Simulation summary

Zr2Ta2NbRu (C2/m) / DFT (r2SCAN) / 589 nm reflectivity: 64.44 % / optical constant n at 589 nm: 4.014 / optical extinction coefficient at a wavelength of 589 nm: 4.474 / optical constant n at 193 nm: 1.340 / optical extinction coefficient at a wavelength of 193 nm: 2.721
Ba-Sr-Hg-Pb compound BaSrHgPb (F-43m, #216) / BEEF-vdW / E_f: -0.58 eV per atom